First-principles data

We ran rev-vdW-DF2//r²SCAN+rVV10 on the etch step (*N)3Si(NH2) + HF(g) + NH3(g) → (*N)2SiF(NH2) + *NH + NH3(g) (HF breaking the Si-N back bond, with NH3 as the proton's relay) on amorphous Si3N4 substrate covered with NH2 at 4.3 per nm² and NH at 4.3 per nm² (initial coordination shell of the reacting Si: 4 N at 1.72, 1.75, 1.77 and 1.77 Å, scissile bond 1.77 Å, supercell area 1.16 nm²) (remark: not checked against measurements; one patch of a glass that a learned potential made; one site of one small amorphous model; the surface is metastable, as it has a lower form) and found that its co-adsorption energy of both molecules before reaction (negative if bound) is -1.62 eV. When the etch step (*NH)2(*O)SiF + HF(g) + H2O(g) → (*NH)2SiF2 + *OH + H2O(g) (HF breaking the Si-O back bond, with H2O as the proton's relay; NH in place of two of the site's O neighbours) on SiO2(101) surface in the α-cristobalite phase with a silanol number of 4.9 OH/nm² (single silanols) (periodic slab with a lateral area of 1.63 nm²) is calculated with r²SCAN+rVV10 (remark: not checked against measurements), the co-adsorption energy of both molecules before reaction (negative if bound) is -1.35 eV, the reaction energy (from the separated reactants to the separated products) is -0.12 eV, the reaction energy (from the separated reactants to the separated products, at the best site found) is -0.24 eV, the reaction energy (from the separated reactants to the adsorbed products, before desorption) is -0.88 eV and the desorption energy of the gaseous product is 0.76 eV. We ran r²SCAN+rVV10 on the etch step (*O)Si(OH)3 + H2O(g) + H2O(g) → *OH + H2O(g) + Si(OH)4(g) (H2O breaking the last Si-O back bond, with a second H2O as the proton's relay; once the site has reacted with 2 H2O) on NH2/OH/NH-terminated a-Si2N2O (1.7, 3.4 and 3.4 groups/nm², respectively) (initial coordination shell of the reacting Si: 4 O at 1.62, 1.62, 1.63 and 1.63 Å, scissile bond 1.62 Å, supercell area 1.18 nm²) (remark: not checked against measurements; one patch of a glass that a learned potential made; one site of one small amorphous model; the surface is metastable, as it has a lower form) and found that its co-adsorption energy of both molecules before reaction (negative if bound) is -1.24 eV. We ran HSE06-D3(BJ)//r²SCAN+rVV10 with a ωB97M-V cluster correction on the etch step (*Ge)(*Si)(*SiH)Ge(OH) + H2O(g) + H2O(g) → (*Ge)(*SiH)Ge(OH)2 + *SiH + H2O(g) (H2O breaking the Ge-Si back bond, with a second H2O as the proton's relay) on H-terminated Si0.5Ge0.5(100)-(2×1) with one H per dimer atom (initial Ge coordination: O 1.81, Si 2.40, Si 2.48, Ge 2.45 Å, 2.40 Å bond broken, cell area 1.22 nm²) (remark: not checked against measurements; one random arrangement of the alloy) and found that its co-adsorption energy of both molecules before reaction (negative if bound) is -0.92 eV, its reaction energy (from the separated reactants to the separated products) is 0.30 eV, its reaction energy (from the separated reactants to the adsorbed products, before desorption) is -0.16 eV and its desorption energy of the gaseous product is 0.47 eV. When the etch step (*Ge)GeBr3 + HF(g) + H2O(g) → *GeH + GeBr3F(g) + H2O(g) (HF breaking the last Ge-Ge back bond, with H2O as the proton's relay) on (111) surface of germanium with every outermost atom terminated by a single hydrogen atom (periodic slab with a lateral area of 1.25 nm²) is calculated with HSE06-D3(BJ)//r²SCAN+rVV10 (remark: not checked against measurements), the co-adsorption energy of both molecules before reaction (negative if bound) is -0.78 eV, the reaction energy (from the separated reactants to the separated products) is 0.94 eV, the reaction energy (from the separated reactants to the adsorbed products, before desorption) is 0.29 eV and the desorption energy of both gaseous products is 0.66 eV.